| crystal | case | method | ⁷⁵As nuclear quadrupole coupling constant [MHz] | spin density integrated over the atom's Voronoi cell [electrons] |
|---|---|---|---|---|
| zinc-blende GaAs | point defect N_i, charge 0, spin 1/2, about C2v symmetry, nucleus: As with 4 Ga at 2.43 to 2.46 Å, 3.67 Å from the atom with the most spin, mean of 4 alike | DD-PBE0 on HSE06 geometries | 14.0 | 0.023 |